DFT results

Formula & Method & Remark & Result \\
\hline
49ZrO$_{2}$·35SiO$_{2}$·16HfO$_{2}$ glass & r²SCAN+rVV10 & a learned potential made the glass & average Born effective charge of Hf 4.81 e; average Born effective charge of O -2.22 e; average Born effective charge of Si 3.59 e; average Born effective charge of Zr 4.93 e \\
amorphous Ta50La30Nb11Ti9 oxide & r²SCAN+rVV10 & a learned potential made the glass & average Born effective charge of La 4.45 e; average Born effective charge of Nb 5.57 e; average Born effective charge of O -2.50 e; average Born effective charge of Ta 6.01 e; average Born effective charge of Ti 4.61 e \\